Calculated properties

GGA-PBEsol gives the Ti3Ta (100) surface (Imm2, #44) (8.4 Å film) a work function of 3.5 eV.

HSE predicts that the Nb2NiGe2 (001) surface (C2/m, #12) (8.2 Å film) has a work function of 4.1 eV.

r²SCAN predicts that a (110) slab of Zr4NS (about 8 Å thick ({100} on the underlying tetragonal axes), with O for the outermost S) has a work function of 3.2 eV.

r2SCAN-L predicts that the V4Mo (0001) surface (R-3m, #166) (17.4 Å film) has a work function of 3.8 eV.

GGA-PBEsol predicts that a (11-20) slab of BaLaPd2Ga2 (about 9 Å thick) has a work function of 3.0 eV.

HSE predicts that the (100) surface of Ni2ZrGe2 (P4/nmm) (3.8 Å film) has a work function of 4.5 eV.

GGA-PBEsol gives the Sr6PtBi2 (10-10) surface (P-62m, #189) (15.2 Å film) a work function of 2.6 eV.

LDA gives the (110) surface of Sc2RuNi (P4/mmm) (9.0 Å film) a work function of 3.7 eV.

PBEsol+SOC predicts that the Ta2VFe (110) surface (P4/mmm, #123) (6.5 Å film) has a work function of 4.6 eV.

r²SCAN gives a (11-20) film of SrNiSi2 (about 10 Å thick (on the ordered crystal's own axes), with Ir for the outermost Ni) a work function of 3.4 eV.

MVS predicts that a sheet of TaSnS4 (P21/m) (2 layers) has a work function of 5.8 eV.

HSE predicts that the (110) surface of MgTiAu4 (P4/mmm) (9.6 Å film) has a work function of 4.5 eV.

GGA-PBEsol predicts that the ZrCoBC (100) surface (P4/nmm, #129) (10.1 Å film) has a work function of 4.4 eV.

r²SCAN predicts that a (001) film of Au2SnBi (about 8 Å thick ({10-10} on the underlying hexagonal axes)) has a work function of 4.4 eV.

SOGGA gives the Ca3Zn2Si4 (010) surface (C2/m, #12) (6.1 Å film) (remark: doubtful: the cell's symmetry or starting geometry may have kept it from a lower structure) a work function of 3.8 eV.

HSE predicts that As substituting for Se (site 3 of 3) in a sheet of Pt3TeS2Se3 (1 in 9) (remark: doubtful) has a work function of 5.4 eV.

HSE predicts that the NiPt (11-20) surface (P3m1, #156) (8.0 Å film) (remark: doubtful) has a work function of 4.5 eV.

HSE gives the ZrTiN (100) surface (Pmmn, #59) (9.5 Å film) a work function of 2.8 eV.

GGA-PBEsol predicts that the (110) surface of MgSc2Ir (Fm-3m) (4.7 Å film) has a work function of 3.7 eV.

r²SCAN predicts that the Hf2WTiO8 (010) surface (Imm2, #44) (10.1 Å film) has a work function of 3.9 eV.

HSE predicts that the (10-11) surface of AlB2-type YB2 (P6/mmm) (20.5 Å film) has a work function of 3.2 eV.

HISS gives the (101) surface of Zr3PdZn2 (P4/mmm) (12.5 Å film) a work function of 3.9 eV.

GGA-PBEsol gives the (100) surface of Gd2BiO2 (I4/mmm) (7.7 Å film) (remark: doubtful) a work function of 3.2 eV.

LDA gives the Hf2ZnC (10-10) surface (P6_3/mmc, #194) (5.6 Å film) a work function of 3.4 eV.